Calculated properties

At the DFT-r2SCAN level, Ag₂ZnSnTe₄ [I-4] ((001) in-plane biaxial strain of +1.5%) shows a lattice parameter a of 6.526 angstrom, a c lattice constant of 12.21 angstrom, a crystallographic density Dx of 5.816 g/cc, a mean distance to the closest neighbouring atom of 2.713 angstrom, a minimum first-shell coordination distance d_min of Te of 2.658 angstrom and a largest Te–ligand distance in the first coordination shell of 2.815 angstrom.
At the DFT-r2SCAN level, Cd2Zr3O8 [C2/m] (-0.8% uniaxial strain along [001]) shows a lattice parameter a of 10.68 angstrom, a unit-cell parameter b of 6.461 angstrom, a c lattice constant of 5.491 angstrom, a crystallographic density Dx of 5.659 g/cc, a mean distance to the closest neighbouring atom of 2.098 angstrom and a minimum first-shell coordination distance d_min of O of 2.053 angstrom.
According to r2SCAN+D3(BJ), In₃GaSe₂S₂ [R3m] ((0001) in-plane biaxial strain of +2%) has a lattice parameter a of 3.953 angstrom, a c lattice constant of 48.49 angstrom, a crystallographic density Dx of 4.830 g/cc, a mean distance to the closest neighbouring atom of 2.557 angstrom, a minimum first-shell coordination distance d_min of S of 2.541 angstrom and a largest S–ligand distance in the first coordination shell of 2.544 angstrom.
According to DFT-r2SCAN, V₂NAs [P6₃/mmc] has a lattice parameter a of 3.079 angstrom, a c lattice constant of 11.32 angstrom, a crystallographic density Dx of 6.815 g/cc and a mean distance to the closest neighbouring atom of 2.167 angstrom.
At the DFT-r2SCAN level, MoTiCN [R3m] (at 7.5 GPa) shows a lattice parameter a of 3.008 angstrom, a c lattice constant of 14.96 angstrom, a crystallographic density Dx of 7.218 g/cc, a mean distance to the closest neighbouring atom of 2.105 angstrom and a mean Mo-site bond distance (CN = 6) of 2.168 angstrom.
According to DFT-r2SCAN, SnGe₅C₂ [R3m] ((0001) in-plane biaxial strain of +0.75%) has a lattice parameter a of 3.761 angstrom, a c lattice constant of 37.20 angstrom, a crystallographic density Dx of 5.531 g/cc, a mean distance to the closest neighbouring atom of 2.138 angstrom, a minimum first-shell coordination distance d_min of C of 1.526 angstrom and a largest C–ligand distance in the first coordination shell of 1.526 angstrom.
At the DFT-r2SCAN level, Be₂Sn₂P₃As [C2] ((001) in-plane biaxial strain of -1.2%) shows a lattice parameter a of 12.09 angstrom, a unit-cell parameter b of 5.393 angstrom, a c lattice constant of 5.491 angstrom, a crystallographic density Dx of 4.371 g/cc, a mean distance to the closest neighbouring atom of 2.271 angstrom and a minimum first-shell coordination distance d_min of As of 2.270 angstrom.
According to DFT-r2SCAN, MoRu₅Al₄ [P4/mmm] has a lattice parameter a of 2.992 angstrom, a c lattice constant of 15.14 angstrom, a crystallographic density Dx of 8.688 g/cc and a mean distance to the closest neighbouring atom of 2.587 angstrom.
At the DFT-r2SCAN level, rock-salt CaTe [Fm-3m] shows a lattice parameter a of 6.380 angstrom, a crystallographic density Dx of 4.288 g/cc, a mean distance to the closest neighbouring atom of 3.190 angstrom and an average distance from Te to its 6 nearest neighbors of 3.190 angstrom. When it is measured, a = 6.34 Å (rock-salt, 298 K) and the density is 4.33 g/cm³ (B1).
At the DFT-r2SCAN level, CaPtAs₂O₈ [C2/m] ((001) in-plane biaxial strain of +2%) shows a lattice parameter a of 8.166 angstrom, a unit-cell parameter b of 5.569 angstrom, a c lattice constant of 6.985 angstrom, a crystallographic density Dx of 5.365 g/cc, a mean distance to the closest neighbouring atom of 1.770 angstrom and a largest O–ligand distance in the first coordination shell of 1.740 angstrom.
According to DFT-PBEsol, NaCl-type tin selenide has a lattice parameter a of 5.933 angstrom, a crystallographic density Dx of 6.286 g/cc, a mean distance to the closest neighbouring atom of 2.967 angstrom and an average distance from Sn to its 6 nearest neighbors of 2.967 angstrom. Experimentally, it has a = 6.02 Å (halite, 298 K). Experimentally, SnSe (Pnma) has a density of 6.179 g/cm³.
According to r2SCAN+D3(BJ), AlInSi2S6 [Cm] (+1.2% uniaxial strain along [100]) has a lattice parameter a of 12.27 angstrom, a unit-cell parameter b of 3.463 angstrom, a c lattice constant of 9.864 angstrom, a crystallographic density Dx of 3.094 g/cc, a mean distance to the closest neighbouring atom of 2.216 angstrom and a minimum first-shell coordination distance d_min of In of 2.648 angstrom.
According to DFT-r2SCAN, ScNbMoGa [P4mm] ((110) in-plane biaxial strain of +0.5%) has a lattice parameter a of 3.345 angstrom, a c lattice constant of 6.317 angstrom, a crystallographic density Dx of 7.131 g/cc, a mean distance to the closest neighbouring atom of 2.788 angstrom, a minimum first-shell coordination distance d_min of Mo of 2.712 angstrom and a largest Mo–ligand distance in the first coordination shell of 2.926 angstrom.
According to DFT-r2SCAN, La₃Y₃Bi₃Te₂Se [Cm] (at a pressure of 2 GPa) has a lattice parameter a of 7.724 angstrom, a unit-cell parameter b of 13.33 angstrom, a c lattice constant of 7.670 angstrom, a crystallographic density Dx of 7.341 g/cc, a mean distance to the closest neighbouring atom of 3.055 angstrom and a minimum first-shell coordination distance d_min of Te of 3.099 angstrom.
According to DFT-PBEsol, ZnO [F-43m] has a lattice parameter a of 4.559 angstrom, a crystallographic density Dx of 5.704 g/cc, a mean distance to the closest neighbouring atom of 1.974 angstrom and an average distance from Zn to its 4 nearest neighbors of 1.974 angstrom. Measurements on ZnO (F-43m) find a = 4.47 Å (zinc-blende). Measurements on ZnO (phase not stated) find a density of 5.68 g/cm³ (single crystal, hexagonal, class 6mm).
At the DFT-HSE06 level, Cd₄SnGeO₈ [C2/m] ((010) in-plane biaxial strain of +1.5%) shows a lattice parameter a of 11.40 angstrom, a unit-cell parameter b of 6.256 angstrom, a c lattice constant of 6.361 angstrom, a crystallographic density Dx of 6.761 g/cc, a mean distance to the closest neighbouring atom of 2.030 angstrom and a minimum first-shell coordination distance d_min of Ge of 1.862 angstrom.
According to DFT-r2SCAN, Mg₂Zn₃CdSe₂Te₄ [C2] has a lattice parameter a of 6.157 angstrom, a unit-cell parameter b of 18.36 angstrom, a c lattice constant of 6.158 angstrom, a crystallographic density Dx of 4.893 g/cc, a mean distance to the closest neighbouring atom of 2.610 angstrom and an angle β between the conventional lattice vectors a and c of 90.36 degrees.
According to DFT-r2SCAN, In₃NAs₂ [P3m1] has a lattice parameter a of 4.051 angstrom, a c lattice constant of 20.11 angstrom, a crystallographic density Dx of 5.906 g/cc and a mean distance to the closest neighbouring atom of 2.416 angstrom.
At the DFT-r2SCAN level, Mo2Si3C5 [R3m] (-1.5% uniaxial strain along [0001]) shows a lattice parameter a of 3.110 angstrom, a c lattice constant of 40.31 angstrom, a crystallographic density Dx of 4.961 g/cc, a mean distance to the closest neighbouring atom of 1.912 angstrom, a minimum first-shell coordination distance d_min of Si of 1.874 angstrom and a largest Si–ligand distance in the first coordination shell of 1.926 angstrom.
At the DFT-r2SCAN level, YSc₅N₆ [P-3m1] shows a lattice parameter a of 3.229 angstrom, a c lattice constant of 15.82 angstrom, a crystallographic density Dx of 4.622 g/cc and a mean distance to the closest neighbouring atom of 2.276 angstrom.
At the DFT-PBEsol level, AgCr4NiSe8 [F-43m] (remark: doubtful) shows a lattice parameter a of 10.29 angstrom, a crystallographic density Dx of 6.128 g/cc and a mean distance to the closest neighbouring atom of 2.413 angstrom.
At the DFT-r2SCAN level, iridium oxide (IrO₂) [P4₂/mnm] (uniaxial strain ε = +1% along [110]) shows a lattice parameter a of 4.509 angstrom, a c lattice constant of 3.152 angstrom, a crystallographic density Dx of 11.62 g/cc, a mean distance to the closest neighbouring atom of 1.965 angstrom, a minimum first-shell coordination distance d_min of Ir of 1.956 angstrom and a largest Ir–ligand distance in the first coordination shell of 2.000 angstrom. In the lab, unstrained IrO2 (P42/mnm) shows a density of 11.7 g/cm³. In the lab, unstrained IrO2 (tetragonal, P42/mnm) shows a = 4.498, c = 3.154 Å.
According to DFT-HSE06, Cs₂Li₄Br₅Cl [I-42m] (at a pressure of 0.5 GPa) has a lattice parameter a of 5.963 angstrom, a c lattice constant of 19.38 angstrom, a crystallographic density Dx of 3.510 g/cc, a mean distance to the closest neighbouring atom of 2.665 angstrom, a minimum first-shell coordination distance d_min of Cs of 3.639 angstrom and a largest Cs–ligand distance in the first coordination shell of 3.687 angstrom.
At the DFT-PBEsol level, magnesite (magnesium carbonate) [R-3c] ((0001) in-plane biaxial strain of +1.5%) shows a lattice parameter a of 4.718 angstrom, a c lattice constant of 14.71 angstrom, a crystallographic density Dx of 2.962 g/cc, a mean distance to the closest neighbouring atom of 1.460 angstrom, a minimum first-shell coordination distance d_min of O of 1.295 angstrom and a largest O–ligand distance in the first coordination shell of 1.295 angstrom. Experiment gives unstrained MgCO3 (magnesite, R-3c) a = 4.633, c = 15.013 Å (single crystal, natural crystal) and a density of 3.01 g/cm³ (from X-ray cell).